Al₂EuSb₂O₇ [R32, no. 155]
functional: r²SCAN
ρ_calc: 4.89 g/cm3
energy of cohesion: 5.37 eV per atom

Ti₂ClF₅ [Amm2, no. 38]
functional: r²SCAN+rVV10
maximum magnetic moment on an individual atom: 0.71 Bohr magnetons
volume magnetization μ0M: 0.00 T
energy of the lowest non-ferromagnetic order relative to the ferromagnetic state: -9 meV per magnetic atom

Pt₄La₃Ge₄ [Immm, no. 71]
functional: r²SCAN
atomic volume: 21.6 Å³/atom

Cr₃CsAs₃ [P2₁/m, no. 11]
functional: r²SCAN+rVV10
maximum magnetic moment on an individual atom: 2.57 Bohr magnetons
volume magnetization μ0M: 0.16 T
unsigned degree of spin polarisation at EF: 69 %
energy of the lowest non-ferromagnetic order relative to the ferromagnetic state: -146 meV per magnetic atom

bismuth chloride [P6₃/m, no. 176]
functional: r²SCAN
bulk modulus B: 18 GPa

Ce₄Na₅Cs₇F₂₄ [P2₁, no. 4]
functional: r²SCAN+U
remark: the magnetic order is undecided
net magnetic moment μ: 0.10 μ_B/atom

U2Co3Al [P63/mmc]
functional: r²SCAN
atomic volume: 14.6 Å³/atom

Au₂ZrMg [Fm3̄m, no. 225]
functional: PBE
atomic volume: 19.1 Å³/atom